Simulation summary

DFT (PBEsol) run on Cd3ICl5, free-standing 2D crystal (remark: doubtful) finished: EA = 3.6 eV
PBE+U run on Sr3PbV2O9 (space group P-62c) finished: magnetization M = 0.0 μB per atom
PBE0@PBE run on c-zirconia finished: calculated energy gap = 6.1 eV [experimental value: band gap 5.8 eV (cubic fluorite, indirect)]
HSE06 hybrid DFT run on zirconium diselenide, free-standing 2D crystal finished: calculated smallest valence-to-conduction band gap at the same k-point = 1.917 eV
WC run on IrRhAl (space group P3m1, No. 156) finished: N(E) within ~0.2 eV of E_F = 0.855 states/eV per atom, Fermi velocity averaged over the Fermi surface = 3.394 10⁵ m/s
vdW-DF-C09 run on CuCo2Ni (space group Pmm2, No. 25) finished: enthalpy of formation = 0.1 eV/atom
rVV10 run on BN (space group Fmm2) (remark: doubtful) finished: b = 6.642 Å
DFT (PBE) run on SnGeSe4, free-standing 2D crystal finished: EA = 5.4 eV